First-principles data

trigonal CsAg₂TlSe₂ (cesium silver thallium selenide) in P3̄m1, No. 164 by r2SCAN -> m_h* (harmonic average over directions) 0.531 m₀, Voigt–Reuss–Hill shear modulus 15.61 GPa, Young's modulus E in the Hill approximation 40.70 GPa, c11 70.79 GPa, c12 37.55 GPa
monoclinic Ca₅MgSTe₅ in Cm, No. 8, +1.5% biaxial strain parallel to (100) by GW (G0W0 from r²SCAN) -> theoretical bandgap energy 3.16 eV